Within HSE06, on the structure from r2SCAN, NiNbVO6 (No. 12) is found to have an electronic dielectric constant of 5.46.